Simulation summary

According to revPBE, cubic Bi5Si3 (space group Pm-3m) (remark: doubtful: it includes the strain energy of another functional's geometry) has a mixing enthalpy (reference states: Si and Bi, both in space group Pm-3m) of 292.7 meV per atom.

At the revPBE level, cubic BiSi3 (space group Im-3m) (remark: doubtful: it includes the strain energy of another functional's geometry) shows a mixing enthalpy (reference states: Si and Bi, both in space group Pm-3m) of 341.4 meV per atom.